Calculated properties

Formula & Case & Theory & Remark & Thermochemical onset at 0 K [eV] \\
\hline
gas-phase dissociative ionization e⁻ + YCp2H → YCp2 + H⁺ + 2 e⁻ & - & PBE0-D3(BJ)//ωB97X-D3(BJ) & not checked against measurements & 16.68 \\
the gas-phase dissociative electron attachment e⁻ + Pd(NH2)(acac) → Pd(NH2)⁻ + acac & acac: acetylacetonato & r²SCAN-D4//ωB97X-D3(BJ) & not checked against measurements & 1.96 \\
the gas-phase dissociative electron attachment e⁻ + MnEt(CO)5 → Mn(CO)5 + C2H5⁻ & - & B2GP-PLYP-D3(BJ)//ωB97X-D3(BJ) & not checked against measurements & 1.87 \\
gas-phase dissociative electron attachment e⁻ + AlMe2(iPr-amd) → AlMe2⁻ + iPr-amd & iPr-amd: N,N'-diisopropylacetamidinato & B2GP-PLYP-D3(BJ)//ωB97X-D3(BJ) & not checked against measurements & 4.55 \\
dissociative electron attachment to gas-phase CuCl(PF$_{3}$) yielding Cl⁻ and Cu(PF$_{3}$) & - & CCSD(T)//ωB97X-D3(BJ) & not checked against measurements & 1.60 \\
capture of a free electron by vapor-phase Fe(CO)$_{4}$(PF$_{3}$) with dissociation to Fe(CO)$_{3}$(PF$_{3}$)⁻ + CO & - & PBE0-D3(BJ)//ωB97X-D3(BJ) & not checked against measurements; the double hybrid and the other functionals disagree & -0.76 \\
gas-phase ion-pair formation e⁻ + MoCp(NH2)2 → Mo(NH2)2⁺ + Cp⁻ + e⁻ & - & CCSD(T)//ωB97X-D3(BJ) & not checked against measurements; a ground state's spin is unsure & 8.59 \\
gas-phase ion-pair formation e⁻ + Hf(NMe2)(OH) → Hf(OH)⁻ + NMe2⁺ (rearranged) + e⁻ & - & CCSD(T)//ωB97X-D3(BJ) & not checked against measurements & 9.76 \\
gas-phase ion-pair formation e⁻ + AlCl(NMe2)2 → AlCl(NMe2)⁻ + NMe2⁺ (rearranged) + e⁻ & - & CCSD(T)//ωB97X-D3(BJ) & not checked against measurements & 7.92 \\
gas-phase EI fragmentation pathway Cr(CO)$_{4}$(N$_{2}$) + e⁻ → [Cr(CO)$_{3}$(N$_{2}$)]⁺ + CO + 2e⁻ & - & r²SCAN-D4//ωB97X-D3(BJ) & - & 9.17 \\
the gas-phase ion-pair formation e⁻ + W(CO)4(thf) → W(CO)4⁻ + THF⁺ + e⁻ & thf: tetrahydrofuran & ωB97M-V//ωB97X-D3(BJ) & not checked against measurements & 8.92 \\
gas-phase dissociative ionization e⁻ + BMe3(thf) → BMe3⁺ + THF + 2 e⁻ & thf: tetrahydrofuran & r²SCAN-D4//ωB97X-D3(BJ) & not checked against measurements & 9.73 \\